Computed values

Q: What does r2SCAN give for In_Bi in BiNiTe (P3m1) (1-in-9 replacement)?
A: The substitutional energy is 0.07 eV.

Task: estimate the BEEF-vdW result for Y_Lu in LuPdSn (P31m) (1-in-9 replacement) (remark: doubtful: it includes the strain energy of another functional's geometry).
Answer: substitutional energy -0.24 eV

Task: estimate the PET-MAD-S 1.6 (machine-learned potential) result for Ag3GeS4 (Pmn21).
Answer: bulk modulus B 47 GPa

Task: estimate the N12 result for V_Ba[0] in Ba2CuFO2 (R-3m) (42-atom supercell).
Answer: M_tot per cell 1.999 μ_B and maximum atom-resolved spin moment 0.190 μ_B